- YTeBr in Pmmn, freestanding sheet, 1-layer: rVV10 cleavage energy Ecl 0.26 J m-2
- V6PtNi in Pm-3, neutral Ni_V, 32-site supercell: r²SCAN mean outward NN displacement Δr around the defect -0.008 angstrom, largest displacement magnitude among host-lattice atoms 0.069 angstrom
- benitoite-type BaSi4O9, Ni_Si (6-fold site), 1 in every 8 substituted: HSE06 lattice parameter along the a axis 6.520 angstrom, c lattice constant 9.454 angstrom, ⟨d⟩ from the doped site to its 6 NNs 1.841 angstrom, ΔV/V (per-atom volumes) 1.187 %
- AuNi3Sn3 in Cm: HSE06 (remark: doubtful: it includes the strain energy of another functional's geometry) formation energy from the elements -0.17 eV/atom